According to hybrid DFT (HSE06), the (10$\bar{1}$) surface of O24 Sc7 V9 (#1) (terminated by Sc over Sc$_{2}$O$_{5}$, from the bulk band edges) has an E$_{vac}$ − E$_{CBM}$ of 1.8 eV.
At the r2SCAN with HSE06 band edges level, a $\mathrm{N_{Se}}$ center in ordered ZnSe$_{0.5}$S$_{0.5}$ (#160) shows an E(0/-) - E$_{VBM}$ of 0.10 eV and an E$_{CBM}$ - E(0/-) of 2.51 eV.
According to r2SCAN with HSE06 band edges, a $\mathrm{Cl_{O}}$ center in tin(IV) selenite (Sn(SeO$_{3}$)$_{2}$) (#14) (Wyckoff position 4e at (0.08, 0.06, 0.74)) has an E(+/0) - E$_{VBM}$ of 2.58 eV, an E$_{CBM}$ - E(+/0) of 2.37 eV, an E(0/-) - E$_{VBM}$ of 3.58 eV and an E$_{CBM}$ - E(0/-) of 1.38 eV.
At the r2SCAN+rVV10 with HSE06 band edges level, a $\mathrm{N_{Se}}$ center in ordered BaSe$_{0.8}$S$_{0.2}$ (#71) (Wyckoff position 4j (0.5, 0, 0.1)) shows an E(+/0) - E$_{VBM}$ of 0.71 eV, an E$_{CBM}$ - E(+/0) of 2.13 eV, an E(0/-) - E$_{VBM}$ of 1.73 eV and an E$_{CBM}$ - E(0/-) of 1.11 eV.
According to r2SCAN+U, the (100) surface of BiMnVO5 (P-1) (ending in BiO over O) has an energy of filled surface states above the top of the valence band of 0.21 eV and a scalar surface stress ½ Tr f (positive if tensile) of 0.1 N/m.
According to DFT (r2SCAN), the (001) surface of copper manganese arsenide (MnCuAs) (#62) (terminated by Mn over As) has a μ$_{loc}$ (topmost Mn atoms) of 4.03 μB.
According to PBE0, the $\mathrm{Ta_{Hf}}$-$\mathrm{La_{Hf}}$ complex in ordered Hf$_{0.5}$Zr$_{0.5}$O$_{2}$ (#7) (ordered alloy structure) (remark: some electrons of La_Hf–Ta_Hf(-4) may be the host's own; some electrons of La_Hf–Ta_Hf(-5) may be the host's own; La_Hf–Ta_Hf(-5) may not be converged) has an E(4-/5-) - E$_{VBM}$ of 5.71 eV.
According to r2SCAN+U, a neutral $\mathrm{V_{Fe}}$ center in alpha-bismuth ferrite (μ_Fe at the Fe-rich limit) has a formation enthalpy of 6.4 eV.
At the r2SCAN with HSE06 band edges level, a $\mathrm{V_{O}}$ center in Ba1 O8 P2 Si1 (#12) (crystallographic site 4i, (x, y, z) = (0.32, 0, 0.88)) (remark: further charges may be stable) shows an emission linewidth at room temperature for electron capture by the +2 charge state of 1.01 eV.
At the DFT (r2SCAN) level, the (001) surface of Ag2 Cd1 Ga2 S8 Zn3 (#1) (terminated by AgGaS$_{2}$ over S, from the bulk band edges) shows an E$_{vac}$ − E$_{CBM}$ of 4.1 eV.
At the r2SCAN+rVV10 level, Hg3GeO4 (P1) shows a hull distance of 55 meV atom⁻¹, an energy of cohesion of 3.09 eV/atom, a ρ of 9.02 g/cm^3 and a formation energy with SOC of -0.882 eV/atom.
According to DFT (r2SCAN), the (001) surface of Ca2 N2 Zn1 (#139) (terminated by Ca over N, from the bulk band edges) has an E$_{vac}$ − E$_{CBM}$ of 1.0 eV.
According to DFT (r2SCAN), Cu2 S3 Si1 (#36) has a minimum Si–S interatomic distance of 2.10 Å and a minimum Cu–S interatomic distance of 2.27 Å.
At the hybrid DFT (HSE06) level, the $\mathrm{La_{Zr}}$-$\mathrm{Cl_{O}}$ complex in baddeleyite (zirconia) shows a complex binding energy (($\mathrm{Cl_{O}}$–$\mathrm{La_{Zr}}$)$^{2+}$ formed from $\mathrm{Cl_{O}}^{2+}$ + $\mathrm{La_{Zr}}^{0}$, positive if bound) of 0.98 eV, a complex binding energy (($\mathrm{Cl_{O}}$–$\mathrm{La_{Zr}}$)$^{0}$ formed from $\mathrm{Cl_{O}}^{+}$ + $\mathrm{La_{Zr}}^{-}$, positive if bound) of 0.66 eV and a complex binding energy (($\mathrm{Cl_{O}}$–$\mathrm{La_{Zr}}$)$^{-}$ formed from $\mathrm{Cl_{O}}^{0}$ + $\mathrm{La_{Zr}}^{-}$, positive if bound) of 0.61 eV.
According to r2SCAN with HSE06 band edges, Mg on Cu's site in SrCu2GeS4 (P3221) (remark: further charges may be stable) has an E(+/-) - E$_{VBM}$ of 1.87 eV and an E$_{CBM}$ - E(+/-) of 0.51 eV.
At the r2SCAN+rVV10 with HSE06 band edges level, an Er atom occupying an In lattice site in tetragonal MgIn<sub>2</sub>SnAs<sub>4</sub> (I-42m) (under the most favorable growth conditions for the defect) shows a charge-state 0 formation energy (E$_{F}$ at the VB maximum) of 1.59 eV.
According to hybrid DFT (HSE06), a $\mathrm{O_{As}}$ center in Ag3 As2 K3 (#166) has an E(+/-) - E$_{VBM}$ of 1.47 eV and an E$_{CBM}$ - E(+/-) of 0.17 eV.
According to DFT (r2SCAN), Au1 Cr1 S2 (#166) has a minimum Au–S interatomic distance of 2.30 Å and a minimum Cr–S interatomic distance of 2.40 Å.
At the r2SCAN+rVV10 level, the (010) surface of Bi2 In2 Sn1 (#12) (terminated by Bi2 In2 Sn1 over Bi2 In2 Sn1) shows a scalar surface stress ½ Tr f (positive if tensile) of 0.3 N/m.
At the DFT (r2SCAN) level, the (110) surface of ullmannite-type BiIrSe (terminated by a half-occupied layer of Se over Ir) shows a vacuum work function of 4.9 eV.
At the DFT (r2SCAN) level, the (110) surface of Nb6RhPd (Pm-3) (ending in half a plane of Nb over RhPd) shows a vacuum work function of 4.1 eV.
At the DFT (r2SCAN) level, the (110) surface of B3 Cr5 (#140) (terminated by a half-occupied layer of Cr over Cr$_{2}$B$_{2}$) shows a vacuum work function of 4.3 eV. When B3 Cr5 (I4/mcm) is measured, the work function is 2.74 eV (298 K).
At the hybrid DFT (HSE06) level, a $\mathrm{As_{S}}$ center in 3R β-copper(I) thiocyanate (remark: further charges may be stable) shows an E(0/-) - E$_{VBM}$ of 1.15 eV and an E$_{CBM}$ - E(0/-) of 2.27 eV.
At the DFT (r2SCAN) level, the dilute limit of S doping in B1 Fe1 W1 (#62) (remark: it replaces B; with a chemical potential of -0.95 eV for the replaced atom) shows an enthalpy of solution from the pure element of 1.01 eV.